DFT results

With DFT-PBE, we obtain for Ba2SnTiO6 (P4/mmm) (-1% biaxial strain in the (110) plane) (remark: doubtful) a harmonic mean of the directional hole effective masses of 1.076 mₑ.
With DFT-PBE, we obtain for CdHg5Te6 (#5) a formation energy from the elements of -0.17 eV per atom.